Q: What does TASK give for tetragonal K4TaNb3N8 (No. 81)?
A: The hole mass (harmonic mean over directions) is 1.034 m_e and the median energy of the optical transitions is 6.049 eV.